When Ni grown on Ni(111) by thermal ALD with Ni(EtCp)2 as the precursor and O3 as the co-reactant (doses: 10 Pa for 2 s then 100 Pa for 10 s, with 5 s purges) is calculated with a mean-field microkinetic model on rev-vdW-DF2 (worse than guessing on published processes) (remark: this model missed its lab check; the growth of metal is probably false, as such processes give oxides; may miss an oxide, with no Hubbard U; the model has no sink for the precursor's carbon, so any that stays limits growth; no sign that the precursor is stable; saturation is unsure, as dense layers rebuild the surface; rests on which adsorbates are assumed to crowd each other; the precursor may go on decomposing, so the real window may end far lower; the film may be impure), the maximum ALD window temperature in a 50–400 °C scan is 400 °C. We ran a mean-field microkinetic model on optB88-vdW//rev-vdW-DF2 (worse than guessing on published processes) on thermal ALD cycle W(CH3)6/purge/O2/purge/NH3/purge for W growth on W(110) (doses: 10 Pa for 2 s then 100 Pa for 10 s then 100 Pa for 10 s, with 5 s purges) (remark: this model missed its lab check; the model has no sink for the precursor's carbon, so any that stays limits growth; no sign that the precursor is stable; saturation is unsure, as dense layers rebuild the surface) and found that its maximum ALD window temperature in a 50–400 °C scan is 400 °C. We ran a mean-field microkinetic model on RPBE//rev-vdW-DF2 (worse than guessing on published processes) on thermal atomic layer deposition of TiSi2 from TiCl4 followed by SiH3N(CH3)2 on the Si/Ti-terminated (131) surface of C54-TiSi2 (indexed with a < b < c) (doses: 10 Pa for 2 s then 100 Pa for 10 s, with 5 s purges) (remark: this model missed its lab check; some by-products' volatility is assumed; saturation is unsure, as dense layers rebuild the surface; near this end, etching may be this functional's error) and found that its maximum ALD window temperature in a 50–400 °C scan is 375 °C.